Crystal	Case	Theory	Remark	Thermochemical onset at 0 K [eV]
the gas-phase ion-pair formation e⁻ + Bi(OMe)2 → Bi(OMe)⁻ + OCH3⁺ (rearranged) + e⁻	-	ωB97M-V//ωB97X-D3(BJ)	not checked against measurements	8.02
electron-induced loss of a singly charged fluorine cation from gas-phase TiF₂(NH₃) leaving neutral TiF(NH₃) and 2 free electrons	-	CCSD(T)//ωB97X-D3(BJ)	not checked against measurements; a ground state's spin is unsure	24.21
the gas-phase dissociative ionization e⁻ + SeHCl → SeH + Cl⁺ + 2 e⁻	-	PBE0-D3(BJ)//ωB97X-D3(BJ)	not checked against measurements	15.53
gas-phase ion-pair formation e⁻ + GeH2(iPr) → GeH2⁻ + iPr⁺ + e⁻	-	B2GP-PLYP-D3(BJ)//ωB97X-D3(BJ)	not checked against measurements	8.22
gas-phase dissociative ionization e⁻ + Ti(MeCp)Cl3 → Ti(MeCp)Cl2⁺ + Cl + 2 e⁻	-	B2GP-PLYP-D3(BJ)//ωB97X-D3(BJ)	not checked against measurements	11.22
gas-phase dissociative ionization e⁻ + c-C5HF7 → C5F7 (SMILES FC1=[C]C(F)(F)C(F)(F)C1(F)F) + H⁺ + 2 e⁻	parent molecule: 1,3,3,4,4,5,5-heptafluorocyclopentene	r2SCAN-D4//ωB97X-D3(BJ)	-	18.47
the gas-phase dissociative ionization e⁻ + SiPh(OMe)2 → SiPh(OMe) + OCH3⁺ (rearranged) + 2 e⁻	-	PBE0-D3(BJ)//ωB97X-D3(BJ)	not checked against measurements	10.56
the gas-phase dissociative electron attachment e⁻ + AsMe2(NCO) → AsMe2⁻ + NCO	-	CCSD(T)//ωB97X-D3(BJ)	not checked against measurements	2.83
electron-impact fragmentation of GaF₂(NH₂) gas into the anion GaF₂⁻ and the cation NH₂⁺	-	r2SCAN-D4//ωB97X-D3(BJ)	not checked against measurements	11.80
gas-phase reaction e + Sb(NH₂)₂ → NH₂⁺ + Sb(NH₂) + 2e	-	PBE0-D3(BJ)//ωB97X-D3(BJ)	not checked against measurements; a ground state's spin is unsure	13.65
dissociative attachment process e + CrBr₂ → Br⁻ + CrBr in the gas phase	-	ωB97M-V//ωB97X-D3(BJ)	not checked against measurements	-0.14
electron-induced dipolar dissociation of gaseous MoCl₂(CO) into Cl⁻ and MoCl(CO)⁺	-	B2GP-PLYP-D3(BJ)//ωB97X-D3(BJ)	not checked against measurements; a ground state's spin is unsure	8.02
gas-phase dissociative ionization e⁻ + BH(OEt) → B(OEt)⁺ + H + 2 e⁻	-	PBE0-D3(BJ)//ωB97X-D3(BJ)	not checked against measurements	11.10
the gas-phase dissociative ionization e⁻ + BMe(NEt2) → BMe⁺ + NEt2 + 2 e⁻	-	CCSD(T)//ωB97X-D3(BJ)	not checked against measurements	12.89
electron-induced dipolar dissociation of gaseous IrHF₃ into F⁻ and IrHF₂⁺	-	r2SCAN-D4//ωB97X-D3(BJ)	not checked against measurements	9.94
gas-phase dissociative ionization e⁻ + Ni(OH)(Me-amd) → Ni(Me-amd)⁺ + OH + 2 e⁻	Me-amd: N,N'-dimethylacetamidinato	B2GP-PLYP-D3(BJ)//ωB97X-D3(BJ)	not checked against measurements	9.90
electron-induced loss of a singly charged fluorine cation from gas-phase SF₄ leaving neutral SF₃ and 2 free electrons	-	r2SCAN-D4//ωB97X-D3(BJ)	not checked against measurements	21.48
dissociative attachment process e + InH₂(PH₃) → H⁻ + InH(PH₃) in the gas phase	-	ωB97M-V//ωB97X-D3(BJ)	not checked against measurements	0.83
gas-phase DEA pathway from WF₂(OH) to the fragment anion OH⁻ and its neutral counterpart WF₂	-	r2SCAN-D4//ωB97X-D3(BJ)	not checked against measurements; a ground state's spin is unsure	3.13
the gas-phase dissociative electron attachment e⁻ + Al(OMe) → Al⁻ + OCH3	-	r2SCAN-D4//ωB97X-D3(BJ)	not checked against measurements	4.22
reaction Si(CF₃)Cl₂(g) + e⁻ → Si(CF₃)Cl⁻(g) + Cl(g)	-	B2GP-PLYP-D3(BJ)//ωB97X-D3(BJ)	not checked against measurements	1.48
gas-phase reaction e + OCH₂CF₃ → HCHO⁺ + CF₃ + 2e	parent molecule: 2,2,2-trifluoroethoxyl radical	ωB97M-V//ωB97X-D3(BJ)	not checked against measurements	11.65
gas-phase dissociative attachment (e + V(OH)₄ → OH + V(OH)₃⁻)	-	r2SCAN-D4//ωB97X-D3(BJ)	not checked against measurements	3.43
gas-phase dissociative ionization e⁻ + nPrCHO → CH2CHO + C2H5⁺ + 2 e⁻	parent molecule: butanal	CCSD(T)//ωB97X-D3(BJ)	-	11.58